Computed values

1. orthorhombic InEuBS4 (space group Ama2): r2SCAN+rVV10 density 4.56 g/cm³, energy above competing phases 14 meV/atom, cohesive energy 4.55 eV/atom
2. rhombohedral Mo2Cu2KCl9 (space group R32): DFT (r2SCAN) formation energy -1.18 eV/atom
3. hexagonal Cu4K2Te3 (space group P-62m): r2SCAN+rVV10 magnetic moment 0.00 μB/atom
4. GeP (space group P4/mmm): r2SCAN+rVV10 density 4.86 g/cm³, energy above competing phases 121 meV/atom, cohesive energy 3.70 eV/atom, states at Fermi level 0.35 per eV per atom [lab value: GeP (tetragonal high-pressure phase (distorted NaCl), quenched, I4mm): density = 4.9 g/cm³ (X-ray density)]
5. ilmenite-type VMnO3 (space group P-1), transition: Néel: PBE+U linear response Curie-Weiss temperature by linear response -111 K [lab value: Curie-Weiss temperature = -430 K (VMnO3 I, triclinic distorted ilmenite, dc susceptibility)]
6. LiMoF4 (space group Cmmm): hybrid DFT (HSE06) volume 12.1 Å³/atom
7. trigonal Cr2MgLi2O8 (space group P-3): DFT (r2SCAN) magnetic moment 0.00 μB/atom
8. cubic inverse Heusler GaRhMn2: DFT (r2SCAN) formation energy -0.43 eV/atom
9. cubic CrRbCl3 (space group Pm-3m): DFT (r2SCAN) volume 24.6 Å³/atom
10. tetragonal MnNb2O6 (manganese niobate) (space group P42/mnm): DFT (r2SCAN) magnetic moment 0.00 μB/atom
11. monoclinic Lu5CsSe8 (space group C2/m), start: r²SCAN: GW (G₀W₀@r2SCAN) calculated band gap 2.96 eV
12. AgAuBr3Cl (space group Cc): r2SCAN+rVV10 density 5.95 g/cm³, energy above competing phases 6 meV/atom, cohesive energy 2.48 eV/atom
13. cubic NiMnGe (space group F-43m): DFT (r2SCAN) largest atomic moment 3.54 μB, magnetisation 0.91 T, size of the spin polarisation at Fermi level 11 %, lead of parallel spins over the best other order 116 meV per magnetic atom
14. cubic AlKRb2F6 (space group Fm-3m): the Bethe-Salpeter equation (on r2SCAN's bands) binding energy of the lowest singlet exciton by the Bethe-Salpeter equation 1.616 eV, height of the first bright exciton above the lowest singlet 447 meV, total oscillator strength of the first bright exciton 9.76 per nm³, best-polarised oscillator strength of the first bright exciton 9.8 per nm³, height of the lowest singlet exciton above the lowest triplet 183.9 meV
15. SrLa3Al8 (space group R3m): DFT (r2SCAN) magnetic moment 0.00 μB/atom
16. cubic SnPbCs2I6 (space group Fm-3m): DFT (r2SCAN) magnetic moment 0.00 μB/atom